DFT results

Task: estimate the r2SCAN on r2SCAN+rVV10 geometries result for a C atom (in C8H11O2Si; bonded to 2 C and Si) of the adsorbed product of the step Si-H* + SiPh(OMe)3 → Si-SiPh(OMe)2* + MeOH on silicon (100) surface in the 2×1 reconstruction with one hydrogen atom bonded to each dimer atom (coverage 0.85 per nm²) (remark: the product may have lower forms).
Answer: atoms-in-molecules (AIM) charge on C in the ground state -0.62 e, Bader charge of C with the core hole (hole charge included) -1.49 e and extra electrons in the adsorbate's Bader volumes with the core hole relative to the ground state (overestimate of charge transfer) 0.45

Q: What does HSE06 on r2SCAN+rVV10 geometries give for a stack of α-In2Se3-type In2S3 (fourfold side up), α-In2Se3-type In2S3 (fourfold side down) and α-In2Se3-type In2S3 (fourfold side up) (bottom to top) in AcBbA BcCaB CbAaC stacking (sites lettered from the bottom, anions in capitals) (remark: not checked against measurements)?
A: The fraction of the CBM state localized on layer 2 from the bottom is 49 % and the fraction of the CBM state localized on layer 3 from the bottom is 10 %.

Task: estimate the r2SCAN on HSE06 geometries result for the phosphorus–vacancy complex (P_Si–V_O) in low quartz (silica) (charge 0, spin 1/2, about C1 symmetry, nucleus: O with 2 Si at 1.62 to 1.64 Å, 1.64 Å from the atom with the most spin).
Answer: ¹⁷O nuclear quadrupole coupling e²Qq/h -5.49 MHz and net spin within the atom's Voronoi cell 0.021 electrons

Task: estimate the HISS result for the magnesium–vacancy complex (Mg_Si–V_C) in 4H-silicon carbide (P63mc, #186) (on the hexagonal site of Si and the quasi-cubic site of C, net spin 1 μB at charge +1 and 0 μB at charge 0) (remark: such values missed their lab check).
Answer: photon energy of vertical emission on electron capture at charge +1, if radiative 2.55 eV, vertical absorption energy for exciting an electron from the defect at charge 0 to the conduction band 3.53 eV, vertical photoluminescence energy for hole capture at charge 0 0.15 eV and E_opt (vertical), hole photoionization to the valence band from charge +1 1.13 eV